First-principles data

vdW-DF predicts that a neutral vacant C site (Va_C) (site 2 of 2) in Ta2TiC3 [Immm] (30-atom cell, from the pure elements) (remark: doubtful: it includes the strain energy of another functional's geometry) has a defect formation energy of 0.81 eV. HSE06@PBE gives InAlO3 [R3c] a calculated band gap Eg of 3.81 eV. DFT (PBE) predicts that substitutional N on the O site (N_O) in zirconium oxide (ZrO2) [Ccce] (under -3.6% of biaxial strain in the (110) plane, 1 in 16) has a substitution energy E_sub of 5.58 eV. SevenNet-0+D3(BJ) (machine-learned potential) gives InGa5P5As [P3m1] a single-crystal elastic constant C44 of 22.09 GPa. DFT (PBE) gives a (110)-oriented surface of MnCoPdNi [Pmm2] (6.3 Å film) (remark: doubtful: it includes the strain energy of another functional's geometry) a γ_surf of 1.86 J m⁻². PET-OMat-S (machine-learned potential) gives neutral N at an interstitial site (N_i) in NbWMoSi6 [Imm2] (27-atom cell, from the pure elements) a defect formation energy of 2.07 eV. r2SCAN meta-GGA predicts that HfTaTiRuO8 [P-1] (remark: doubtful: the gap is so narrow that the bands may be crossed or inverted) has a calculated band gap Eg of 0.05 eV. DFT (PBEsol) gives TiTaNbC3 [P3m1] a unit-cell parameter a of 3.115 Å and a length of lattice vector c of 7.601 Å.